Computed values

TiRh2Zn (space group P4/mmm) was studied in r2SCAN, where its resistivity times mean free path along worst axis equals 106 ×10⁻¹⁶ Ω m².
FeRh5Ga2 (space group I4/mmm) was studied in r2SCAN, where its colour CIELAB (L*) equals 84, its colour CIELAB (a*) equals -1, its colour CIELAB (b*) equals -1 and its colour CIELAB (C*) equals 1.
Within r2SCAN, orthorhombic-I zirconium oxide is found to have a bulk modulus of 209 GPa. As measured, it has a bulk modulus of 290 GPa (OI).
Cs2TcBr6 (space group Fm-3m) was studied in r2SCAN+rVV10, where its computed band gap equals 1.89 eV.
Within r2SCAN, Sm3Os (space group Pnma) is found to have an absorption of a small sphere in water (400 to 700 nm) of 13 μm²/μm³ and an absorption of a small sphere in water (700 to 1350 nm) of 5.3 μm²/μm³.
Within r2SCAN+U+rVV10, Rb2NaCrI6 (space group C2/m) is found to have a field gradient Vzz (Rb) of 1.03 ×10²¹ V/m², a field gradient's asymmetry (Rb) of 0.27, a quadrupole coupling size (Rb) of 3.32 MHz, a highest NQR line (Rb) of 1.68 MHz, a field gradient Vzz (Na) of -0.29 ×10²¹ V/m² and a field gradient's asymmetry (Na) of 0.19.
Sc6CSe5 (space group C2/m) was studied in r2SCAN, where its elastic constant (C44) equals 61.1 GPa, its elastic constant (C55) equals 64.5 GPa, its elastic constant (C66) equals 52.2 GPa, its elastic constant (C15) equals -10.3 GPa, its elastic constant (C25) equals 8.0 GPa and its elastic constant (C35) equals 0.8 GPa.
Within r2SCAN, MgRh4Zn7 (space group P-1) is found to have a volume of 14.0 Å³ per atom.